First-principles data

monoclinic zirconium(IV) oxide, complex of N on the O site and N on the O site, charge +1, spin 1/2, on the O site with 3 Zr at a mean 2.09 Å and the O site with 3 Zr at a mean 2.09 Å, about C1 symmetry, nucleus: O with 4 Zr at 2.16 to 2.28 Å, 5.09 Å from the atom with the most spin
functional: DFT-HSE06
¹⁷O A-tensor eigenvalue of smallest magnitude: -4.46 MHz
principal component of A(¹⁷O) with the second-largest magnitude: -4.54 MHz
largest-magnitude principal value of the ¹⁷O hyperfine tensor: -7.86 MHz
core-polarization contribution to the ¹⁷O isotropic hyperfine coupling constant: 0.80 MHz

O vacancy near the a-Al<sub>2</sub>O<sub>3</sub>/c-In<sub>2</sub>O<sub>3</sub>(001) (bixbyite) interface, layer: amorphous Al<sub>2</sub>O<sub>3</sub>, distance from interface 1: 3.0 Å, bonded atoms: 3 Al
functional: DFT-r2SCAN
remark: one site in one model; not converged with the cell's size; a lower structure may be missing; the same calculation in HSE06 missed its lab check
U_eff = E(q+1) + E(q−1) − 2E(q) at q = +1: -2.24 eV

amorphous HfO2 with 6.7 OH per nm², Cl atom (bonded to Sn, and to Hf of the surface) of intact adsorbed SnCl4, coverage 0.84 per nm²
functional: PBEsol ΔSCF on r²SCAN+rVV10 geometries
remark: its lab check passed, but had no case like this; one small patch, and a learned potential made the glass
Cl 2p3/2 binding energy (referenced to the vacuum level of the adsorbate-free surface, calibrated to one measured line): 203.19 eV

monoclinic (P21/c) ZrO<sub>2</sub> with Y on 3.12% of cation sites and Cl on 1.56% of anion sites, fully relaxed, single Zr<sub>31</sub>YO<sub>63</sub>Cl SQS
functional: DFT-PBEsol
remark: not checked against measurements
total energy difference with respect to the polar Pca2_1 polymorph: -54.6 meV per formula unit

GaP (F-43m) at a substitutional Be doping level of 3.9×10²⁰ cm⁻³ (Ga-site dopant fraction x = 1.56%), periodically repeated neutral dopants, lattice constants fixed at the undoped r2SCAN values, no SOC
functional: TASK on r²SCAN geometries
remark: not checked against measurements
height of the valence-band maximum (VBM) above the Fermi energy: 0.144 eV
conduction band minimum relative to the Fermi level: 2.502 eV

amorphous phase of In-Ga-Zn-O with 1:4:1 cation stoichiometry, O atom (bonded to 1 In and 2 Ga at 1.85 to 2.04 Å), non-defective cell, melt-quench realization 7
functional: DFT-r2SCAN
remark: such values missed their lab check; a learned potential made the glass
nuclear quadrupole coupling constant C_Q of ¹⁷O: 5.51 MHz
quadrupolar asymmetry parameter η<sub>Q</sub>: 0.44

amorphous In-Ga-O with In:Ga = 3:1, O atom (bonded to 3 In and 1 Ga at 1.86 to 2.50 Å), non-defective cell, melt-quench realization 7
functional: HSE06 on r²SCAN geometries
remark: such values missed their lab check; a learned potential made the glass; the sign means little, as η is near 1
nuclear quadrupole coupling constant C_Q of ¹⁷O: -3.23 MHz

surface site with coordination number 5 on α-AlF<sub>3</sub>(01-12), ligand transfer F* + HCl → Cl* + HF, which hands Cl to a top Al atom (originally bonded to 5 F), 1.92 nm² surface cell
functional: r²SCAN+rVV10
remark: this method missed its lab check on barriers; no saddle was found; the ligand ends on another atom
intrinsic activation energy (relative to the adsorbed reactant): 1.47 eV

aqueous cleavage of the Si-O bond of Si(SiH3)3-OH (a cluster model of silicon) by acid hydrolysis with H3O⁺, 3 added explicit waters, c(etchant) = 1 mol/L, along the associative path
functional: DLPNO-CCSD(T)/CBS//B3LYP-D4 plus ωB97M-V/SMD solvation
remark: this method missed its lab check; no saddle was found, so a constrained structure stands in for it; probably too high, as the hydronium must stay beside the bond
ΔG<sub>TS2</sub> relative to the free reactants (Si-O breaking, T = 25 °C): 81.5 kJ mol⁻¹

Ru diffusion along the Σ3 (111)[1-10] symmetric tilt grain boundary in bcc Mo
functional: RPBE
remark: the same calculation in r2SCAN missed its lab check
E<sub>m</sub> of the Ru interstitial/interstitialcy along [1-10]: 1.31 eV
E<sub>m</sub> of the Ru interstitial/interstitialcy along [11-2]: 1.31 eV

amorphous SiO2 with 4.1 OH per nm², band of the bend of OH bonded to Si (one mode per cell) at the reacting site after the step O-H* + O-Si(nPr)Cl2* → (O)2Si(nPr)Cl* + HCl (earlier: Si(nPr)Cl3 binds at O-H and loses Cl as HCl), 1.5 nm² cell
functional: DFT-PBEsol
remark: not checked against measurements; one small patch, and a learned potential made the glass; the product may have lower forms; rough, from few k-points
sum of the two in-plane components of the infrared intensity per cell: 320 km/mol

4H-carborundum, complex of Ti on the Si site and P on the Si site, 4H polytype, charge 0, spin 1/2, on the quasi-cubic site of Si and the quasi-cubic site of Si, about C1 symmetry, nucleus: Ti with 4 C at 2.02 to 2.11 Å, part of the defect and with the most spin
functional: DFT-HSE06
remark: transition-metal guests' couplings missed their lab check; much of the isotropic part may be the PAW potential's error; the orbital term is left out, and may be large
smallest-magnitude principal value of the ⁴⁷Ti hyperfine tensor: 8.42 MHz
⁴⁷Ti hyperfine matrix eigenvalue with the second-largest absolute value: 23.6 MHz
largest-magnitude principal value of the ⁴⁷Ti hyperfine tensor: 53.2 MHz
core contribution to A<sub>iso</sub>(⁴⁷Ti): 47.9 MHz

tantalum substituted for aluminum at the coincidence interface of RuAl(110) and oxygen-terminated alpha-quartz SiO<sub>2</sub>(0001), solute coverage 1 atom per 1.26 nm², 10:6 coincidence cell, 0° rotation, SiO<sub>2</sub> strained 1.1% and -1%
functional: RPBE
remark: the same calculation in r2SCAN missed its lab check; an idealized interface, with no sites tried inside the SiO2; the partner has distorted; the host has moments that may be an artifact; the interface was relaxed in a higher electronic state; the conductor would break within itself first; the fracture surfaces are metastable; the bare oxygen-rich face may have a lower form
Rice-Wang strengthening energy per solute atom (positive = strengthening, negative = embrittling), solute remaining on the RuAl surface: 0.08 eV

Si<sub>0.5</sub>Ge<sub>0.5</sub>(100)-2×1 capped with one H per dimer atom, etch step Cl2(g) → Cl (on a further Ge) + Cl (on a further Si), with the surface's Si-Ge parted (the first reaction of Cl2 near the Si-Ge dimer bond of (*Ge)2(*GeH)SiH), near the site: one Ge atom starts bonded to H at 1.54, Si at 2.40, Si at 2.41, Si at 2.44 Å, 1.22 nm² cell
functional: HSE06-D3(BJ)//r²SCAN+rVV10
remark: r2SCAN+rVV10 missed its lab check on barriers; another bond may react more easily; one random arrangement of the alloy
intrinsic activation energy (relative to the adsorbed reactant): 0.47 eV
transition-state energy relative to the separated reactants: 0.23 eV
reverse reaction barrier: 3.50 eV
maximum energy climb along the reaction path, from any state to a later one: 0.47 eV

SiGe (F-43m) at a substitutional Mn doping level of 7.3×10²⁰ cm⁻³ (Si-site dopant fraction x = 3.12%), ordered alloy, neutral dopants in a periodic supercell, undoped r2SCAN lattice parameters, without SOC
functional: TASK on r²SCAN geometries
remark: not checked against measurements; its carriers are neither clearly free nor bound
E<sub>C</sub>(doped) − E<sub>C</sub>(undoped) with the host cores aligned: 0.066 eV
conduction-band-edge spectral weight after doping: 94 %
Mn contribution to the conduction band minimum: 3.5 %
E<sub>c</sub>(minority spin) − E<sub>c</sub>(majority spin): -0.048 eV

transition state of the gas-phase protolysis CrO2Cl2 + CH3CH(CH3)OH → CrO2(CH3CH(CH3)O)Cl + HCl, along the singlet reaction coordinate
functional: ωB97X-D3(BJ)
modulus of the imaginary frequency ω‡: 779 cm-1
Hirshfeld charge of the first reactant fragment: -0.14 e

cerium-doped Hf<sub>0.5</sub>Zr<sub>0.5</sub>O<sub>2</sub> in the polar Pca2_1 phase, Ce on 12.5% of cation sites, (111) layer under equibiaxial strain of 0%, one Hf<sub>14</sub>Zr<sub>14</sub>Ce<sub>4</sub>O<sub>64</sub> special quasi-random cell, domain-wall-free polarization reversal through the tetragonal phase
functional: DFT-PBEsol
remark: the same calculation in r2SCAN+rVV10 missed its lab check; real films switch at far lower fields
ideal coercive field from the steepest point of the switching energy profile, forward: 9.6 MV/cm
theoretical intrinsic coercivity from the steepest slope of the polarization-reversal path, backward: 9.2 MV/cm

(000-1)-oriented 4H-SiC with its surface capped by H atoms, reaction Cl(g) + H* → HCl(g) (abstraction by a radical) at a surface C atom, 0.98 nm² supercell
functional: r²SCAN+rVV10
remark: a state is metallic, and so sensitive to the k-mesh; the surface has already gained unpaired spins
ZPE contribution to the adsorption energy of the intact reactant: 0.00 eV

amorphous phase of In-Ga-Zn-O with 1:2:1 cation stoichiometry, O atom (bonded to 2 Ga and 1 Zn; 2.91 Å from the defect) at an O vacancy holding one H (charge +1; as H on metal; the missing O was bonded to 1 In and 2 Ga; nearest metals Ga at 1.8 Å, Ga at 2.2 Å, In at 3.3 Å, In at 3.4 Å and Ga at 3.5 Å)
functional: LAK on r²SCAN geometries
remark: such values missed their lab check; a learned potential made the glass
nuclear quadrupole coupling constant C_Q of ¹⁷O: 5.33 MHz

NiSi(010) (clean surface, Pnma indexing, b = shortest axis), surface Ni atom (bonded to 5 Si, and to Cl and Nb of the adsorbate; 0.3 Å above the adsorbate-free surface's top heavy atom) beside reacted NbCl5 (split into Cl3Nb (on Ni and Si), Cl (on Si) and Cl (on Ni and Si)), surface coverage 0.89 nm⁻²
functional: RPBE ΔSCF on r²SCAN+rVV10 geometries
remark: its lab check passed, but had no case like this; the thin slab distorts; the surface is metastable, as it has a lower form; other products may be lower
Ni 2p3/2 binding energy shift relative to the substrate peak: -0.90 eV

amorphous In-Ga-O with In:Ga = 1:5, O atom (bonded to 3 Ga; 2.09 Å from the defect) at interstitial H (charge -1; as a hydroxyl; nearest metals Ga at 2.3 Å, Ga at 2.7 Å, Ga at 2.7 Å, Ga at 2.7 Å and In at 2.8 Å)
functional: HSE06 on r²SCAN geometries
remark: such values missed their lab check; a learned potential made the glass; metals trap two of the electrons, and in HSE06 such forms are almost never as stable as charge +1; includes a lasting rearrangement of the glass
nuclear quadrupole coupling constant C_Q of ¹⁷O: 5.19 MHz

adsorbate-free W(110), C atom (in CH3Al; bonded to 3 H and Al) of the adsorbed product of the step AlMe2* → AlMe* + Me* (earlier: AlMe3 monomer dissociates at its bond to Me), surface coverage 0.88 nm⁻²
functional: r²SCAN on r²SCAN+rVV10 geometries
remark: the product may have lower forms; a charge-transfer final state, so the main line may lie higher
Bader atomic charge q(C) in the core-hole final state, hole charge counted: -1.38 e
Bader electrons gained by the adsorbate upon core-hole creation (overestimates the charge transfer): 0.94

ordered Mg<sub>0.25</sub>Zn<sub>0.75</sub>Se in P-43m, C on the Zn site, chemically ordered alloy
functional: DD-RSH-CAM
remark: a charge may not be stable
(+1/0) thermodynamic transition level above the valence band edge: 2.06 eV
donor ionization energy (+1/0): 1.32 eV
acceptor ionization energy (0/-1): 2.24 eV
(0/-1) thermodynamic transition level below the conduction band edge: 1.13 eV

two H trapped at one O vacancy in amorphous Ga–Zn–O with an Ga:Zn cation ratio of 1:5
functional: DFT-HSE06
remark: a learned potential made the glass; not checked against measurements; the RPA puts such levels lower in energy
σ[ε(+2/0)], site-to-site: 0.32 eV
std. dev. of ε(+2/0) across sites, each charge state taken after any hop to lower energy: 0.32 eV